First-principles data

* amorphous SiO2 terminated with free OH groups at 1.4 per nm², etch step (*O)3SiF + H2O(g) → (*O)2SiF(OH) + *OH (H2O breaking the Si-O back bond), attack on the 1.65 Å bond of the Si with pre-reaction bonds to F (1.58 Å) and O (1.63, 1.63, 1.65 Å), in a cell of 1.45 nm²: transition-state theory on HSE06-D3(BJ)//r²SCAN+rVV10 with a ωB97M-V cluster correction (remark: r2SCAN+rVV10 missed its lab check on barriers; a higher saddle may lie on the way; one patch of a glass that a learned potential made; one site of one small amorphous model; the barrier may be largely the molecule's release from another site; the surface is metastable, as it has a lower form) log₁₀ of the barrier-crossing rate (s⁻¹ per free site) from the gas phase at 250 °C and 1 Torr -3.8, log₁₀ of the barrier-crossing rate (s⁻¹ per free site) from the gas phase at 600 °C and 1 Torr -1.6, base-10 logarithm of the first-order rate constant in s⁻¹ for reaction of the adsorbed reactant at 25 °C -9.9, base-10 logarithm of the first-order rate constant in s⁻¹ for reaction of the adsorbed reactant at 250 °C -0.2, base-10 logarithm of the first-order rate constant in s⁻¹ for reaction of the adsorbed reactant at 600 °C 4.9
* pristine (001) facet of m-HfO2, surface Hf atom (bonded to 6 O; 0.8 Å below the adsorbate-free surface's top heavy atom) beside intact adsorbed SiMe2(NMe2)2, coverage = 0.95/nm2: r²SCAN ΔSCF on r²SCAN+rVV10 geometries (remark: its lab check passed, but had no case like this; the surface is metastable, as it has a lower form; its calibration, in a metal, may not carry over; a bond of the surface opens; less sure for a transition metal in a compound) Hf 4f7/2 binding energy (referenced to the vacuum level of the adsorbate-free surface, calibrated to one measured line) 21.84 eV
* gaseous ReO(NMe2), name: (dimethylamido)oxorhenium: G0W0@ωB97X-D3(BJ)//ωB97X-D3(BJ) (remark: not checked against measurements) ionization energy of occupied level 7, counted from the highest, degenerate levels grouped 11.7 eV, ionization energy of occupied level 8, counted from the highest, degenerate levels grouped 12.1 eV, ionization energy of occupied level 9, counted from the highest, degenerate levels grouped 12.4 eV, ionization energy of occupied level 10, counted from the highest, degenerate levels grouped 12.7 eV, ionization energy of occupied level 11, counted from the highest, degenerate levels grouped 13.0 eV, ionization energy of occupied level 12, counted from the highest, degenerate levels grouped 13.8 eV
* Li and Sc co-doped wurtzite ZnO (16.7% and 16.7% of cation sites, respectively), zero stress, one Zn32Li8Sc8O48 SQS supercell, best unconstrained minimum-energy path found for switching 48 f.u.: PBEsol (remark: not checked against measurements) polarisation switching barrier 27.1 meV per formula unit
* gas-phase dissociation Si(CH2tBu)F3 → Si(CH2tBu)F2 + F: CCSD(T)//ωB97X-D3(BJ) (remark: not checked against measurements) bond strength (BDE, 0 K) 7.08 eV
* clean iridium (111) surface, ordered monolayer of the phosphonic acid C12H27O3P (R-PO(OH)2 → RPO3* + H2, R = dodecyl), 5.24 × 10¹⁴ molecules/cm², 1 per cell: rev-vdW-DF2 (remark: this kind of calculation missed its lab check; such changes were mostly too negative) work function change upon coating -2.07 eV
* β-trisilicon tetranitride in P63/m, point defect C(Si), M_tot = 1 μ_B at q = -1, M_tot = 0 μ_B at q = -2: HISS + one-dimensional multiphonon theory with HSE06 coupling (remark: one charge is never the lowest (negative U); from an extrapolated curve; other routes probably dominate; such values missed their lab check badly, and real capture can be far faster) hole-capture cross section of the -2 charge state at room temperature, direct multiphonon process 4.9e-20 cm²
* hafnium diboride (HfB2) in P6/mmm, vacancy-assisted lanthanum migration, substitutional on the Hf site, paired with V_Hf: r²SCAN Bader charge of La in the lowest-energy configuration 1.22 e, La magnetic moment in the lowest-energy configuration 0 μB, defect-induced volume change upon relaxation, lowest-energy state 9.8 Å³, shortest La-B distance in the lowest-energy state 2.56 Å, shortest La-Hf distance in the lowest-energy state 3.08 Å
* TiSi2 in Cmcm, Li on Ti's site, rich limits set by the pure elements or spontaneous vacancies, ignoring other compounds: RPBE on r²SCAN geometries (remark: not checked against measurements) defect formation energy of dissolved Li, Ti-rich chemical potentials, bulk Li reference 1.83 eV, defect formation energy of dissolved Li, Si-rich chemical potentials, bulk Li reference 0.45 eV
* GaAs(110) passivated by one OH on each outermost Ga and one H on each outermost As, etch step *Ga + *OH + HF(g) + NH3(g) → *Ga-F + H2O(g) + NH3(g) (HF turning OH into H2O, with NH3 as the proton's relay), 1.35 nm² slab cell: r²SCAN+rVV10 (remark: the surface is metastable, as it has a lower form) zero-point correction to the activation barrier from the adsorbed state 0.01 eV, change in zero-point energy from the separated reactants to the transition state 0.18 eV, ΔZPE of co-adsorption of both reactants, pre-reaction 0.18 eV, zero-point correction to ΔEr, non-interacting reactants to non-interacting products 0.02 eV
* gaseous InH2(NMe2), name: (dimethylamido)dihydridoindium: binary-encounter-Bethe (BEB) theory on G0W0 levels//ωB97X-D3(BJ) (remark: not checked against measurements) total electron-impact ionization cross section at 10 eV 0.357 Å², total electron-impact ionization cross section at 12 eV 1.01 Å², total electron-impact ionization cross section at 15 eV 2.49 Å², total electron-impact ionization cross section at 20 eV 5.55 Å², total electron-impact ionization cross section at 30 eV 9.82 Å², total electron-impact ionization cross section at 50 eV 13.3 Å²
* ring fragment cyclo[C(CH)CCCHCH] adsorbed on the Al-terminated Ni2Al3(10-11) facet: rev-vdW-DF2 minimum adsorbate–surface C–Al distance 1.96 Å, longest intra-adsorbate C-H bond length 1.10 Å, maximum C-C bond length within the adsorbate 1.49 Å
* amorphous GeSe, one Ar atom, at one cell's bottleneck, in a ring of 11 Ge and 5 Se atoms, centred 1.83 Å from the nearest atom of the undisturbed glass, closest contact Ar to Se 3.00 Å: transition-state theory on r²SCAN+rVV10 (remark: not checked against measurements; a learned potential made the glass; the top is approximate, as no saddle converged; uncertain by an order of magnitude or more; a real film may be far more permeable) decimal logarithm of the permeability P (mol m⁻¹ s⁻¹ Pa⁻¹) of that simulation cell in the dilute-gas limit at 25 °C -39.0, decimal logarithm of the permeability P (mol m⁻¹ s⁻¹ Pa⁻¹) of that simulation cell in the dilute-gas limit at 200 °C -29.7, decimal logarithm of the permeability P (mol m⁻¹ s⁻¹ Pa⁻¹) of that simulation cell in the dilute-gas limit at 400 °C -25.0
* baddeleyite (zirconium oxide), Ti(Zr)–C(O), S = 1/2 center of charge +1 and roughly C1 symmetry, on the O site coordinated by 3 Zr at 2.09 Å on average: r²SCAN on HSE06 geometries (remark: this charge is never the stable one) net spin magnetization summed over all C sites 0.58 electrons, net spin magnetization summed over all O sites 0.25 electrons, net spin magnetization summed over all Ti sites 0.10 electrons, net spin magnetization summed over all Zr sites 0.07 electrons
* aqueous oxidation of the Si-H bond of Si(OH)-H on an edge of a ten-atom cage cut from silicon and capped with H, as on a (100) face (a cluster model of silicon) by H2O2 with F⁻, 3 extra explicit H2O, preassociated etchant at 1 mol/L, multistep oxidation: r²SCAN-D4/SMD//B3LYP-D4 (remark: this method missed its lab check) Δ‡G at 25 °C (greatest increase from the reactants or any preceding local minimum) 46.1 kJ/mol, log10 k (Eyring, per bond, k in s⁻¹, 25 °C, 1 M preassociated etchant) 4.7
* bare NiSi(010), in the setting Pnma, whose b is the shortest axis, O atom (bonded to C and Ti, and to Si of the surface; one of 2 alike) of intact adsorbed Ti(OiPr)4, coverage 0.44 per nm²: r²SCAN ΔSCF on r²SCAN+rVV10 geometries (remark: not checked against measurements; the thin slab distorts; the surface is metastable, as it has a lower form; partly dissociated, with a bond stretched by over 18%) core-level O 1s binding-energy shift (relative to O bonded to C and Ti in gaseous Ti(OiPr)4, after adding the adsorbate-free surface's work function) 0.65 eV, initial-state part of the O 1s shift (relative to O bonded to C and Ti in gaseous Ti(OiPr)4, after adding the adsorbate-free surface's work function) 2.52 eV, final-state (screening) part of the O 1s shift (relative to O bonded to C and Ti in gaseous Ti(OiPr)4, after adding the adsorbate-free surface's work function) -1.87 eV
* clean nickel (111) surface, ordered monolayer of the thiol C11H24S (R-SH → RS* + ½ H2, R = undecyl), 5.5 × 10¹⁴ molecules/cm², 2 per cell: optB88-vdW on rev-vdW-DF2 geometries (remark: not checked against measurements; noisy by about 0.05 eV) WF of the uncoated surface 5.39 eV
* gas-phase dissociative ionization e⁻ + TiF(NMe2) → TiF + NMe2⁺ (rearranged) + 2 e⁻: r²SCAN-D4//ωB97X-D3(BJ) (remark: not checked against measurements) thermodynamic threshold energy at 0 K 9.47 eV
* rutile germanium oxide, point defect Ni(Ge), charge -2, spin 1, about D2h symmetry, nucleus: Ni with 6 O at 1.99 to 2.01 Å, part of the defect and with the most spin: PBEsol on HSE06 geometries (remark: transition-metal guests' couplings missed their lab check; the orbital term is left out, and may be large) b(⁶¹Ni) (A∥ = a_iso + 2b) -3.34 MHz
* reaction Cu(P(CH3)3)Cp(g) + 25/2 O3(g) → Cu(s) + P(CH3)3(g) + 5 CO2(g) + 25/2 O2(g) + 5/2 H2O(g): RPBE//rev-vdW-DF2 (remark: this method missed its lab check, putting depositions too far uphill) reaction energy (electronic) -44.79 eV, Gibbs reaction energy at 200 °C, all gases at 1 bar each -49.62 eV, Gibbs reaction energy at 300 °C, all gases at 1 bar each -50.68 eV, Gibbs reaction energy at 400 °C, all gases at 1 bar each -51.70 eV
* C-type yttrium(III) oxide, yttrium-site vanadium, Y site type: 6 × O at mean 2.28 Å, spin polarization 1 μB at q = +1 and 2 μB at q = 0: r²SCAN (remark: this method missed its lab check) (+/0) CTL above the VBM 2.22 eV, (+/0) CTL below the CBM 2.45 eV
* reaction [TiO(OH)4]²⁻ + C3H6O3 ⇌ [TiO(C3H4O3)(OH)2]²⁻ + 2 H2O in aqueous solution, ligand, in any protonation state: L-lactate: r²SCAN-D4/SMD//B3LYP-D4 with 12 explicit outer waters (remark: not checked against measurements, and ωB97M-V/SMD's mean absolute error on binding constants is 2.5 log units) logarithmic equilibrium constant log K at 25 °C 10.2
* zircon-type ZrSiO4, La(Zr)–F(O), charge -1, spin 1/2, about Cs symmetry, nucleus: La with 7 O at 2.31 to 2.48 Å and 1 F at 2.54 Å, part of the defect, 3.78 Å from the atom with the most spin: r²SCAN on HSE06 geometries (remark: this charge is never the stable one) spin density integrated over the atom's Voronoi cell 0.001 electrons
* ordered Ga0.75Al0.25P in P-43m, point defect B(P), ordered compound, μi set to the pure elements: HSE06 (remark: not checked against measurements) formation energy (EF = Eg/2) 3.02 eV, thermodynamically stable charge state at EF = E_VBM + Eg/2 -2 e, formation energy at the VBM for charge state -1 4.52 eV, formation energy at the VBM for charge state -2 5.31 eV
* gaseous TaF4(OSiMe3), name: tetrafluoro(trimethylsiloxo)tantalum: binary-encounter-Bethe (BEB) theory on G0W0 levels//ωB97X-D3(BJ) (remark: not checked against measurements) rate coefficient for ionization by electron impact (Maxwell–Boltzmann distribution, k_BT_e = 2 eV) 1.6e-16 m³/s, rate coefficient for ionization by electron impact (Maxwell–Boltzmann distribution, k_BT_e = 3 eV) 2e-15 m³/s, rate coefficient for ionization by electron impact (Maxwell–Boltzmann distribution, k_BT_e = 5 eV) 1.8e-14 m³/s, rate coefficient for ionization by electron impact (Maxwell–Boltzmann distribution, k_BT_e = 10 eV) 1.2e-13 m³/s
* amorphous In-Zn-O with In:Zn = 2:1, O atom (bonded to 3 In; 2.51 Å from the defect) at an O vacancy (charge +2; the missing O was bonded to 3 In and 1 Zn; nearest metals Zn at 2.0 Å, In at 2.4 Å, In at 2.5 Å, In at 2.6 Å and In at 3.3 Å): r²SCAN (remark: such values missed their lab check; a learned potential made the glass; the sign means little, as η is near 1) NQCC C_Q for ¹⁷O 3.79 MHz, electric field gradient asymmetry parameter 0.91
* P_Mo at the coincidence interface of tetragonal MoSi2(110) with 3C-SiC(111) terminated by Si, solute coverage 1 atom per 0.71 nm², 4:9 coincidence cell, 0.1° rotation, SiC strained -2% and -2.3%: RPBE (remark: the same calculation in r2SCAN missed its lab check; an idealized interface, with no sites tried inside the SiC) change in ideal work of separation per segregant atom, Rice-Wang thermodynamic model, segregant on the MoSi2 fracture surface (negative if embrittling) -1.07 eV
* Si(100)-(2×1), with one H on each dimer atom, reaction Si-H* + Si3H8 → Si-SiH2(SiH3)* + SiH4 (ligand exchange on a hydrogen-ended surface), 1.18 nm² cell: r²SCAN+rVV10 length of the new Si-Si bond in the product 2.35 Å
* In-Ga-Zn oxide (amorphous, 1:4:1 metal atomic ratio), Ga atom (bonded to 4 O at 1.84 to 1.89 Å), non-defective cell, melt-quench realization 8: LAK on r²SCAN geometries (remark: such values missed their lab check; a learned potential made the glass) C_Q (e²qQ/h) of ⁷¹Ga -17.5 MHz
* InN(11-20) clean surface, reaction GaH(g) → GaH* (adsorption of a growth species), in-plane supercell area 1.40 nm²: HSE06-D3(BJ)//r²SCAN+rVV10 (remark: not checked against measurements) adsorbate binding energy Eb (negative if bound) -2.86 eV
* In-Ga-Zn oxide (amorphous, 5:1:3 metal atomic ratio), O atom (bonded to 1 In, 2 Ga and 1 Zn; to 1 In and 2 Ga without the defect; 3.63 Å from the defect) at an O vacancy holding one H (charge -1; as H on metal; the missing O was bonded to 2 In and 2 Zn; nearest metals In at 1.6 Å, In at 2.0 Å, Zn at 2.1 Å, Zn at 3.2 Å and Zn at 3.5 Å): LAK on r²SCAN geometries (remark: such values missed their lab check; a learned potential made the glass; metals trap two of the electrons, and in HSE06 such forms are almost never as stable as charge +1; the sign means little, as η is near 1) NQCC C_Q for ¹⁷O -3.38 MHz
* c-boron monophosphide, point defect La(B), q = +1, S = 1/2, La displaced from the lattice site: PBEsol (partly with r²SCAN force constants) + T-matrix (remark: not checked against measurements; leaves out scattering by the defect's spin or reorientation; rough, as its electronic state depends on the k-points; sensitive to a small gap between the defect's levels) lowest phonon scattering resonance frequency (sharp or broad) from phase-shift analysis 1.7 THz